With PET-OMAD-S (machine-learned potential), we obtain for cubic Ga<sub>4</sub>SbAs<sub>3</sub> (#215) (-1.5% [110] uniaxial strain) an energy relative to the unstrained cell of 1.637 meV/atom and a uniaxial stress, positive in tension of -1.455 GPa.

Calculations on orthorhombic Al<sub>3</sub>PAs<sub>2</sub> (#44) (-1% [100] uniaxial strain) with PET-OMat-S (machine-learned potential) yield an energy relative to the unstrained cell of 0.725 meV/atom and a uniaxial stress, positive in tension of -1.075 GPa.

With MACE-MPA-0 (machine-learned potential), we obtain for tetragonal Fe<sub>2</sub>CoPd (#99) an elastic constant C44 of 105.6 GPa, a Poisson's ratio (Hill average) of 0.327, a longitudinal speed of sound in a polycrystal of 5.362 km/s, a transverse speed of sound in a polycrystal of 2.719 km/s and an elastic Debye temperature of 387.0 K.

With SCAN, we obtain for monoclinic Y<sub>6</sub>AlGaN<sub>8</sub> (#12) (lattice parameters set to Y<sub>6</sub>ScGaN<sub>8</sub> values) a calculated smallest direct gap of 1.250 eV.